First-principles data

1. decomposition of surface-bound CHCHCH to surface-bound C2H2 and CH on aluminum-terminated Ni2Al3(10-11): harmonic transition-state theory on RPBE//rev-vdW-DF2 (remark: a much lower path may exist) log10(kf/s⁻¹) at 200 °C -2.5, log10(kf/s⁻¹) at 300 °C 0.2, log10(kf/s⁻¹) at 400 °C 2.1, common logarithm of the rate constant of the back reaction in s⁻¹ per site, at 300 °C and unit coverages -5.8
2. the reaction AlI2* + CuI* → AlI3* + Cu* on Al/Cu-terminated η2-CuAl(001) (axes b < c < a): harmonic transition-state theory on RPBE//rev-vdW-DF2 (remark: a lower path, on which other bonds change too, may exist) lg(kf/s⁻¹) at 200 °C, site-normalised, unit coverages 3.3, lg(kf/s⁻¹) at 300 °C, site-normalised, unit coverages 4.9, lg(kf/s⁻¹) at 400 °C, site-normalised, unit coverages 6.0, common logarithm of the rate constant of the back reaction in s⁻¹ per site, at 300 °C and unit coverages 8.0